MoW (010) (space group Cmme) (8.9 Å thin film) was studied in GGA-PBEsol, where its surface formation energy equals 3.3 J/m2. Within MACE-MPA-0 (machine-learned potential), Se substituting for N in BaN2 (space group C2/c) (1 in 16) is found to have a substitutional energy of 0.5 eV. Within RPBE, a neutral O vacancy (V$_{\mathrm{O}}$) (site 6 of 6) in HfO$_{8}$Zr$_{3}$ (space group Pmm2) (24-site supercell) is found to have a computed widest band gap in the vicinity of the Fermi level of 2.497 eV and a computed HOMO-LUMO energy gap ΔE$_{HL}$ of 0.987 eV. A neutral Sn vacancy in bct Sn (space group I4/mmm) (32-atom cell, from the pure elements) was studied in PET-MAD-S 1.6 (machine-learned potential), where its energy of formation equals 0.3 eV. In experiments on Sn (I41/amd), the vacancy formation energy is 0.51 eV (assignment to single vacancy uncertain). The (110) surface of GeSiO4 (space group C2221) (10.0 Å film) was studied in vdW-DF-cx (remark: doubtful: it includes the strain energy of another functional's geometry), where its surface formation energy equals 1.0 J/m2. Within GGA-PBE, PtNiGe2 (space group Pmc21) is found to have a DOS within ~0.2 eV of E$_{F}$ of 0.299 states/eV per atom. A thin film exposing the (001) face of CTi (film thickness ~11 Å) was studied in GGA-PBEsol, where its DOS within ~0.2 eV of E$_{F}$ equals 0.162 states/eV per atom. Within vdW-DF-C09, a neutral Se interstitial in WVSe2Te2 (space group P-6m2) (24-atom cell) is found to have a DOS within ~0.4 eV of E$_{F}$ of 0.416 states/eV per atom, a degree of spin polarisation around E$_{F}$ of -9.72 %, a total spin magnetic moment of the cell of 1.142 Bohr magnetons and a maximum local spin moment of 0.617 Bohr magnetons.